DFT results

When the reaction O-H* + HfCp(NMe2)3 → O-Hf(C5H5)(NMe2)2* + HNMe2 (HfCp(NMe2)3 = (cyclopentadienyl)tris(dimethylamido)hafnium) at a full inhibitor layer of acetic acid (bound by AcOH + OH* → C2H3O2* + H2O; 3.4 per nm²), less one molecule per cell, on a-SiO2 (4.1 OH/nm²) (A = 1.45 nm², P = 10 Pa) is calculated with transition-state theory on HSE06-D3(BJ)//r²SCAN+rVV10 (remark: not checked against measurements; from a constrained structure, not a true saddle; one patch of a glass that a learned potential made; the slab has a lower form; with estimated vibrations), the Arrhenius activation energy of the reaction from the adsorbed state (250 °C) is 0.73 eV, the log10 of the rate constant of the reaction from the adsorbed state in s⁻¹ (250 °C) is 3.2, the log10 of the reverse rate constant in s⁻¹ (250 °C) is 1.4 and the log10 of the reaction probability per collision (250 °C) is -7.7.
We ran transition-state theory on optB88-vdW//r²SCAN+rVV10 on the reaction O-H* + HfCp2Me2 → O-Hf(C5H5)2Me* + CH4 (HfCp2Me2 = bis(cyclopentadienyl)dimethylhafnium) at a full inhibitor layer of trimethoxy(propyl)silane (bound by Si(nPr)(OMe)3 + H* → SiC5H13O2* + CH4O; 2.5 per nm²), less one molecule per cell, on a-HfO2 (6.7 OH/nm²) (A = 1.19 nm², P = 10 Pa) (remark: not checked against measurements; one patch of a glass that a learned potential made; with estimated vibrations) and found that its Arrhenius activation energy of the reaction from the adsorbed state (250 °C) is 1.33 eV, its log10 of the rate constant of the reaction from the adsorbed state in s⁻¹ (250 °C) is -1.3, its log10 of the reverse rate constant in s⁻¹ (250 °C) is -9.0 and its log10 of the reaction probability per collision (250 °C) is -7.9.
When single Co atom on S-deficient freestanding monolayer 1T-ZrS2, with a closest pair of S atoms removed from the top and bottom surfaces is calculated with RPBE on r²SCAN+rVV10 geometries (remark: the same calculation in r2SCAN+rVV10 missed its lab check; the empty opening is metastable), the binding energy (at its deepest site, against the free atom, positive if bound) is 4.11 eV, the energy relative to the free atom (at the transition state for passing through) is -2.45 eV, the energy relative to an adatom on the pristine sheet (at its deepest site) is -0.75 eV and the energy relative to an adatom on the pristine sheet (at the transition state for passing through) is 0.91 eV.
When the reaction Hf(NEtMe)4 → Hf(NEtMe)3* + NEtMe* (Hf(NEtMe)4 = tetrakis(ethylmethylamido)hafnium) at a full inhibitor layer of butanethiol (bound by BuSH → C4H9S* + ½ H2; 5.7 per nm²), less one molecule per cell, on bare Ru(0001) slab (A = 1.57 nm², P = 10 Pa) is calculated with transition-state theory on rev-vdW-DF2//r²SCAN+rVV10 (remark: not checked against measurements; from a constrained structure, not a true saddle; with estimated vibrations), the log10 of the rate constant of the reaction from the adsorbed state in s⁻¹ (250 °C) is -42.8.
We ran PBEsol ΔSCF on r²SCAN+rVV10 geometries on an S atom (in OS; bonded to O, and to 3 Rh of the surface) of reacted SOCl2 (split into OS (on Rh) and 2 × Cl (on Rh)) on Rh(111) (clean surface) (areal coverage of 1.01 per square nanometer) (remark: not checked against measurements; other products may be lower) and found that its core-level S 2p3/2 binding-energy shift (relative to S bonded to O and 2 Cl in gaseous SOCl2, after adding the adsorbate-free surface's work function) is -4.89 eV.
When the reaction SiH2* → SiH* + H* (decomposition of an adsorbed fragment; the group's H moves to a surface Ge atom that is two bonds from its site) bridging the two atoms of one dimer (Ge and Ge) on otherwise clean Ge(001)-2x1 strained in plane by +1.5% (2.64 nm² slab cell) is calculated with transition-state theory on HSE06-D3(BJ)//r²SCAN+rVV10 (remark: r2SCAN+rVV10 missed its lab check on barriers), the log10 of the rate constant of crossing the barrier in s⁻¹ (300 °C) is 0.4, the log10 of the rate constant of crossing the barrier in s⁻¹ (400 °C) is 2.3 and the log10 of the rate constant of crossing the barrier in s⁻¹ (500 °C) is 3.7.
We ran DD-PBE0 on HSE06 geometries on an O interstitial in c-indium sesquioxide (charge +1, spin 1/2, about C1 symmetry, nucleus: In with 6 O at 2.13 to 2.25 Å, 4.85 Å from the atom with the most spin) and found that its quadrupole coupling eQVzz/h of ¹¹⁵In is -76.3 MHz and its net spin on the atom (in its Voronoi cell) is 0.000 electrons.
When the gas-phase dissociative electron attachment e⁻ + GaMe(nBu) → GaMe + nBu⁻ is calculated with r²SCAN-D4//ωB97X-D3(BJ) (remark: not checked against measurements), the thermochemical threshold energy at 0 K is 1.44 eV.